First-principles data

(001) orthorhombic Sc2Se3 surface [Fddd], 5.7 Å film by PET-MAD-S 1.6 (machine-learned potential) => surface energy 0.57 J/m2